DFT (PBEsol) gives NbMo3 [Cmmm] a bulk modulus of 255 GPa.

r²SCAN+D3(BJ) predicts that SiCl3 [C2/m] (+2.25% shear strain between [010] and [100]) (remark: without LO-TO splitting) has a top optical phonon of 621 cm⁻¹.